[PBEsol] AlB2-type VB2 [P6/mmm], (10-11) surface, 7.8 Å film: surface energy per unit area = 2.49 J m⁻²